First-principles data

Within DFT (r2SCAN), ZrAgAl in No. 187 is found to have an a of 4.502 Å, a c-axis length of 3.186 Å, a ρ_calc of 6.713 g/cc, an avg. NN distance r_NN of 2.749 Å and a shortest interatomic distance of 2.599 Å.

LaAuS2 (0 1 0) in No. 12 (11.5 Å thick film) was studied in DFT (r2SCAN), where its ionisation energy equals 5.1 eV.